Computed values

[r2SCAN meta-GGA] Mn(IO3)F (Pnma): atomic volume = 15.5 Å3/atom